Calculated properties

ωB97M-V//ωB97X-D3(BJ) run on gaseous Sc(iPr)Cl2, name: dichloro(isopropyl)scandium finished: C 2p contribution to the orbital from which the electron is removed in vertical ionisation = 62 %, Sc 3d contribution to the orbital from which the electron is removed in vertical ionisation = 14 %, H 1s contribution to the orbital from which the electron is removed in vertical ionisation = 12 %, ionized-orbital character not attributable to occupied free-atom shells (vertical ionization) = 6 %, rms radius of the hole orbital for vertical ionization = 1.6 Å
ωB97M-V//ωB97X-D3(BJ) run on gaseous YCl2(OSiMe3), name: dichloro(trimethylsiloxo)yttrium finished: C 2p contribution to the orbital from which the electron is removed in vertical ionisation = 49 %, O 2p contribution to the orbital from which the electron is removed in vertical ionisation = 29 %, Si 3p contribution to the orbital from which the electron is removed in vertical ionisation = 6 %, H 1s contribution to the orbital from which the electron is removed in vertical ionisation = 5 %, rms radius of the hole orbital for vertical ionization = 2.1 Å